Calculated properties

According to r2SCAN, an In atom (neighbours O at 2.06, 2.10, 2.11, 2.27 and 2.27 Å; nearest metal Zn at 3.03 Å; 2.48 Å from the defect) at an O vacancy (charge +1; the missing O was bonded to 3 In and 1 Zn; nearest metals In at 2.3 Å, Zn at 2.5 Å, In at 2.5 Å, In at 2.6 Å and In at 3.0 Å) in amorphous indium gallium zinc oxide with an atomic ratio of In:Ga:Zn = 1:3:6 (remark: a learned potential made the glass; it may ionize in a larger cell; this form is never the stable one in HSE06) has a net s spin on the atom (in its PAW sphere) of 0.004 electrons, a net p spin on the atom (in its PAW sphere) of 0.000 electrons and a net d spin on the atom (in its PAW sphere) of 0.000 electrons. At the HSE06 level, Si_2O≡Si dangling bond near the Si(001)/HfO$_2$ interface (0.4 Å into the Si from interface 1, the upper (001) face of Si against HfO2, total charge 0, reaction: Si• + H2O → Si-OH + H) (remark: one path at one site in one model; the released atom ends up bonded, not free; an end point may not be fully relaxed; more than one step, with one saddle converged; not checked against measurements) shows an energy of the transition state relative to the neutral dangling bond alone and H2O in the gas of 0.47 eV. According to PBE0-D3(BJ)//ωB97X-D3(BJ), the gas-phase dissociative ionization e⁻ + TiCl3(acac) → TiCl2(acac)⁺ + Cl + 2 e⁻ (acac: acetylacetonato) (remark: not checked against measurements) has a thermochemical threshold energy at 0 K of 9.88 eV. According to r2SCAN, an O atom (bonded to 1 In, 1 Ga and 2 Zn; to 1 In, 1 Ga and 1 Zn without the defect; 2.24 Å from the defect) at an O vacancy holding one H (charge +1; as H on metal; the missing O was bonded to 1 Ga and 2 Zn; nearest metals Ga at 1.7 Å, Zn at 1.8 Å, Zn at 2.4 Å, Zn at 3.3 Å and Zn at 3.4 Å) in low-density a-InGaZnO$_4$ (ρ = 5.53 g/cm³) (remark: not checked against measurements; a learned potential made the glass; without the cell's charged background, about 0.2 eV higher per unit of positive charge; with the core hole its sign may differ) has an initial-state O 1s binding-energy shift (relative to its element's mean in the defect-free film) of 0.39 eV and an initial-state O 1s binding-energy shift (relative to the same atom without the defect) of 0.43 eV. According to HSE06, Mg substituting for Zn adjacent to a vacancy on the Zn sublattice in wurtzite zinc oxide (charge -1, spin 1/2, about Cs symmetry, nucleus: O with 3 Zn at 2.00 to 2.01 Å, with the most spin) has an isotropic ¹⁷O hyperfine coupling a of -55.7 MHz, an axial ¹⁷O hyperfine coupling b (A∥ = a + 2b) of -125 MHz, a quadrupole coupling eQVzz/h of ¹⁷O of -13.1 MHz, a field-gradient asymmetry η of 0.01, a net spin on the atom (in its Voronoi cell) of 0.853 electrons and a net s spin on the atom (in its PAW sphere) of 0.013 electrons. At the r2SCAN on PBEsol geometries level, scandium replacing molybdenum at the pure screw (1/2)⟨111⟩ dislocation in molybdenum [Im$\bar{3}$m, No. 229] (Burgers vector 1/2⟨111⟩, line along ⟨111⟩, one defect per 8.1 Å of line) (remark: this method missed its lab check in other metals) shows a binding energy to the dislocation (positive if they attract) of 0.23 eV. According to RPBE ΔSCF on r2SCAN+rVV10 geometries, a surface Ru atom (bonded to O and 9 Ru, and to Cl of the adsorbate; 1.1 Å below the adsorbate-free surface's top heavy atom; one of 2 alike) beside reacted MoO2Cl2 (split into ClMoO2 (on O and Ru) and Cl (on Ru)) on Ru(0001) with a quarter monolayer of atomic oxygen adsorbed at hcp hollows in a (2×2) arrangement (coverage 0.99 per nm²) (remark: its lab check passed, but had no case like this; other products may be lower) has a core-level Ru 3d5/2 binding energy (from the Fermi level, calibrated to one measured line) of 280.14 eV and a core-level Ru 3d5/2 binding-energy shift (relative to the substrate's own line) of 0.14 eV. At the ωB97M-V/SMD//B3LYP-D4 level, the first TS on the Ga–P cleavage pathway for water attack on the GaP model cluster Ga(OH)$_2$(H$_2$O)-PH$_2$ in aqueous solution (no further explicit waters, etchant at 1 mol/L, hydrolysis; at this point: 2 H transfers) shows a Ga-P Wiberg bond order (bond to the leaving group) of 0.75, an intrinsic atomic orbital charge on the central Ga of 1.17 e and an intrinsic atomic orbital charge on the leaving P of -0.05 e.